At the r2SCAN level, Ta diffusion along the Σ7 (21-30)[0001] symmetric tilt grain boundary in hcp Ru (remark: this method missed its lab check) shows a migration barrier of the Ta_Ru–V_Ru complex in the [4-510] direction of 2.76 eV.